First-principles data

An N atom (in C2H6N; bonded to 2 C, and to Al of the surface) of reacted W(NtBu)2(NMe2)2 (split into C10H24N3W (on Al and N) and C2H6N (on Al)) on bare AlN (10-10) substrate (θ = 0.59 nm⁻²) was studied in r2SCAN+rVV10 (remark: other products may be lower), where its minimum N–C bond length equals 1.42 Å, its longest N–C bond length equals 1.46 Å, its r(N_ads–Al_surf) equals 1.87 Å and its height relative to the topmost heavy atom of the surface before adsorption equals 1.9 Å.
An N atom (in a molecule with no bond to the surface; bonded to 2 C and Zr; accepting an H bond from N; one of 4 alike) of intact adsorbed Zr(NEtMe)4 on β-Si3N4(0001) with 6.0 NH2 and 6.0 NH per nm² (coverage 0.67 per nm²) was studied in r2SCAN+rVV10, where its minimum N–C bond length equals 1.45 Å, its longest N–C bond length equals 1.46 Å, its bond length d(N-Zr) equals 2.07 Å, its H···acceptor distance of the hydrogen bond accepted from N equals 2.39 Å and its height relative to the topmost heavy atom of the surface before adsorption equals 3.0 Å.
An N atom (bonded to 2 C and Hf) of intact adsorbed HfCp(NMe2)3 on clean Ir(111) surface (θ = 0.98 nm⁻²) was studied in r2SCAN+rVV10 (remark: partly dissociated, with a bond stretched by over 18%), where its minimum N–C bond length equals 1.44 Å, its longest N–C bond length equals 1.45 Å, its bond length d(N-Hf) equals 2.09 Å and its height relative to the topmost heavy atom of the surface before adsorption equals 4.4 Å.
An N atom (in C7H12HfNO; bonded to 2 C and Hf) of the adsorbed product of the step O-Hf(C5H5)(NMe2)2* + H2O → O-Hf(C5H5)(NMe2)(OH)* + HNMe2 (earlier: HfCp(NMe2)3 binds at O-H and loses NMe2 as HNMe2) on amorphous HfO2 with 6.7 OH groups/nm² (θ = 0.84 nm⁻²) was studied in r2SCAN+rVV10 (remark: one small patch, and a learned potential made the glass; the product may have lower forms), where its minimum N–C bond length equals 1.44 Å, its longest N–C bond length equals 1.45 Å, its bond length d(N-Hf) equals 2.08 Å and its height relative to the topmost heavy atom of the surface before adsorption equals 1.6 Å.